DFT results

We ran r2SCAN+U on Mn₅O₁₂Si (space group C2/m, monoclinic) and found that its bulk modulus B is 258 GPa.
We ran DFT-r2SCAN on As₂PtY₂ (space group P6₃mc, hexagonal) and found that its bulk modulus B is 100 GPa.